Simulation summary

Fe5 Ni2 Pt3 (space group P4/mmm) by PET-OMat-S (machine-learned potential) (remark: without LO-TO splitting) -> highest zone-center phonon 268 cm-1